- HfAs8O18 (space group No. 15), fluorine dopant on an oxygen site (FO), 8f site at (0.2, 0.44, 0.56), most favorable growth conditions for the defect: r2SCAN with HSE06 band edges E_form (E_F at midgap) 1.25 eV
- ZnLa2BaO5 (space group No. 140), potassium dopant on a barium site (KBa): HSE (remark: further charges may be stable) transition level (+/-) above E_v 0.41 eV, transition level (+/-) below E_c 4.24 eV
- Ir2PuSi2 (space group No. 129), (100)-oriented surface, top layer Ir2PuSi2, then Ir2PuSi2: r²SCAN mean tensile surface stress (τ_11 + τ_22)/2 2.5 N/m
- ordered Sr0.5Ca0.5P (space group No. 189), selenium dopant on a phosphorus site (SeP), 4h position, fractional coordinates 1/3, 2/3, 0.31, in the growth environment where the defect forms most easily: r2SCAN+rVV10 with HSE06 band edges ΔE_f(q = +1) with the Fermi energy at the VBM 1.45 eV, ΔE_f(q = 0) with the Fermi energy at the VBM 1.55 eV, ΔE_f(q = -1) with the Fermi energy at the VBM 2.01 eV